First-principles data

- cubic BeAlB(110) surface (F$\bar{4}$3m), 8.7 Å thick film: PBE+D3(BJ) electronic DOS in a window of about ±0.2 eV centered on the Fermi energy 0.110 states/eV per atom
- claudetite (As2O3) (P21/c), sheet, 1 layer: HSE06@PBE EA 1.43 eV
- orthorhombic TiNbP$_{2}$(100) surface (Imm2), 5.0 Å thick film: GGA-PBEsol calculated VBM–CBM gap 0.00 eV
- Ti$_{4}$S$_{2}$Te$_{5}$Se, freestanding sheet: GGA-PBEsol (remark: doubtful) WF 4.83 eV
- GaAlSb2 (R3m), (11-20) surface, 4.4 Å film: PBE+D3(BJ) EA 3.79 eV
- r-BN (R3m), freestanding sheet, 3-layer stack: rev-vdW-DF2 (remark: doubtful) EA 1.82 eV [experimental value: BN (cubic, F-43m): electron affinity = -0.3 eV]
- orthorhombic Co$_{3}$Fe$_{2}$Ni(110) surface (Pmm2), 8.1 Å thick film: GGA-PBEsol E$_{surf}$ 2.49 J/m²
- monoclinic Hg$_{2}$ZnTe$_{3}$ (C2), Ag replacing Hg ($\mathrm{Ag_{Hg}}$), substitution level 1/8: GGA-PBEsol length of lattice vector a 7.377 Å, unit cell dimension b 4.548 Å, lattice parameter c 9.992 Å, ⟨d$_{NN}$⟩ (dopant site, 2-fold coordination) 2.701 Å, ΔV/V (per-atom volumes) -1.778 %
- In2GaAlO6 (R3): GGA-PBE reciprocal of the direction-averaged inverse hole effective mass 1.678 m_e, ΔE$_{mix}$ vs. R3 In$_{3}$AlO$_{6}$ and R3 Ga$_{3}$AlO$_{6}$ 5.843 meV atom⁻¹
- SnSi2Ge3 (Cm), (010) surface, 8.1 Å film, hydrogen-capped: GGA-PBE ionization potential (IP) 4.28 eV
- orthorhombic TiMo$_{2}$TaS$_{8}$ (Pmm2), Cl replacing S ($\mathrm{Cl_{S}}$) (next to 1 Mo and 2 Ti), substitution level 1/32: r²SCAN+D3(BJ) electronic DOS in a window of about ±0.4 eV centered on the Fermi energy 0.421 states/eV per atom
- tetragonal Nb$_{2}$HfO$_{6}$(001) surface (P4$_{2}$/mnm), 4.5 Å thick film: GGA-PBEsol ionization potential (IP) 4.72 eV
- tetragonal Pd$_{3}$Ag (I4/mmm): PET-OMat-S (machine-learned potential) atomic volume 15.9 Å³/atom
- In3Al6CN8 (P1), middle pair: r²SCAN (remark: doubtful: the reference from which the result counts may be unsound) defect pairing energy (negative when pairing is favourable) -0.219 eV
- GaAl2As3 (I-4m2), (100) surface, 6.0 Å film: HSE calculated VBM–CBM gap 0.85 eV
- monoclinic MoSSe (Cm), freestanding sheet, thickness 1 layer: rev-vdW-DF2 ionization potential (IP) 5.79 eV